DFT results

According to RPBE//rev-vdW-DF2, the reaction AlI* → Al* + I* on the Al/Rh-terminated RhAl(110) surface (remark: this method puts whole depositions too far uphill) has a reaction energy with each species adsorbed separately of 0.42 eV.
According to r2SCAN ΔSCF, a Ga atom (with a share of the trapped electrons; neighbours O at 1.87, 1.89 and 1.93 Å; nearest metal In at 2.67 Å; 3.57 Å from the defect) at interstitial H (charge -1; as a hydroxyl; nearest metals Ga at 2.4 Å, In at 2.5 Å, Zn at 2.6 Å, In at 2.6 Å and Ga at 3.5 Å) in amorphous InGaZnO$_{4}$ quenched at 3 K/ps (remark: not checked against measurements; a learned potential made the glass; metals trap two of the electrons, and in HSE06 such forms are almost never as stable as charge +1; includes a lasting rearrangement of the glass; without the cell's charged background, about 0.2 eV higher per unit of positive charge) has a Ga 2p XPS binding energy shift vs. the mean over Ga atoms in the defect-free film of -0.27 eV.
At the PBEsol level, Mo_4 on clean Ti-terminated TiN(111) (lowest form found, unreacted with the surface) (remark: the same calculation in r2SCAN+rVV10 missed its lab check; includes a change of the slab's own moment; the slab's magnetism may be an artefact) shows an E/atom above the bulk metal of 1.05 eV, an energy released per atom on forming the adsorbed cluster from free gas-phase atoms (positive if exothermic) of 6.07 eV and a dissociation energy into adsorbed 2-atom and 2-atom clusters of 0.86 eV.
At the HISS level, a zinc-on-silicon substitution (ZnSi) in beta-silicon nitride [#176] (net spin 1 μB at charge -1 and 0 μB at charge -2) (remark: such barriers missed their lab check, and real ones can be far lower) shows a Marcus-theory energy barrier to hole capture, initial charge -2 of 0.27 eV.